Computed values

Q: What does DD-PBE0 on HSE06 geometries give for interstitial F next to interstitial H in monoclinic HfO2 [P21/c] (charge -1, spin 1/2, about C1 symmetry, nucleus: Hf with 7 O at 2.04 to 2.25 Å, 5.67 Å from the atom with the most spin) (remark: hardly checked against measurements for such a metal; this charge is never the stable one; the orbital term is left out, and may be large; the isotropic part lacks core polarization)?
A: The isotropic hyperfine coupling constant of ¹⁷⁷Hf is 15.7 MHz and the b(¹⁷⁷Hf) in A∥ = a + 2b is -0.35 MHz.